First-principles data

Crystal, Space group, Case, Method, Remark, Result
CdHg4Se2Te3, R3m, "(11-20) face, thickness t = 9.0 Å", HSE06 hybrid DFT, "doubtful: the cells may differ in a second way, such as a distortion that only some of them made, so their differences needn't come from the stated change", theoretical E_g 1.42 eV
Ti2Co2Cu, P4/mbm, "(100) surface, 13.3 Å film", vdW-DF3-opt1, doubtful: it includes the strain energy of another functional's geometry, surface energy per unit area 2.48 J/m^2
Sc4Ni3PtPd4Zn2Cd2, Fmm2, -, r2SCAN meta-GGA, -, average volume per atom 15.7 Å^3/atom
PuCl3, P63/m, -, LDA+U, doubtful, density of states within about 0.2 eV of the Fermi energy 1.055 states/eV per atom; electron spin polarization in an energy window around E_F 100 %
Li3Tl2Br5, C2/m, "neutral Br vacancy (site 3 of 3), 30-atom cell", HSE06 hybrid DFT, -, theoretical widest band gap in the vicinity of the Fermi level 2.661 eV; theoretical energy separation between the highest filled and lowest empty states 0.575 eV; total magnetic moment per cell 1 μ_B; maximum local spin moment 0.162 μ_B
AuAl2, -, "(311) film, ~13 Å thick", HISS+SOC, -, density of states within about 0.2 eV of the Fermi energy 0.355 states/eV per atom
Sn3S4Se2, R3, -, rVV10, -, C13 17.98 GPa; C33 32.55 GPa; C44 9.62 GPa; ν_VRH 0.272
Nb4Se3S5, Cm, -, r²SCAN+rVV10, -, theoretical E_g 0.00 eV
KBiSSe, R3m, "(11-20) face, thickness t = 6.2 Å", HSE12s, -, valence band maximum below the vacuum level 4.95 eV
BaZnPb, P6_3/mmc, "Cu(Zn) center, 1 out of 8", WC, doubtful: it includes the strain energy of another functional's geometry, substitution energy 0.42 eV
ST12 Ge, -, "W(Ge) center (site 1 of 2), 1 out of 48", DFT-LDA, doubtful: it includes the strain energy of another functional's geometry, substitution energy 3.83 eV
Ba4Au3, C2/m, -, r²SCAN+SOC, -, density of states within about 0.4 eV of the Fermi energy 0.721 states/eV per atom
Pd5Bi2, P-1, "neutral Pd(i) center, supercell size: 28 atoms, chemical potential limit: Bi-rich", r²SCAN+D3(BJ)-ATM, doubtful: it includes the strain energy of another functional's geometry, formation enthalpy 1.02 eV
V6IrAl, Pm-3, "neutral Ir(Al) center, 32-site supercell, all Δμ = 0 relative to the elemental phases", rev-vdW-DF2, doubtful: it includes the strain energy of another functional's geometry, formation enthalpy -1.00 eV
CsCr5S8, C2/m, "Cl substituting for S (site 1 of 4), 6.25% Cl", r²SCAN0, "not the ground state; doubtful: the k-mesh, or the interpolation on it, may be too coarse", theoretical energy separation between the highest filled and lowest empty states 0.915 eV
ScBiO4, Cmmm, "Hf(Sc) center, 1 out of 4", SG4, -, substitution energy -1.63 eV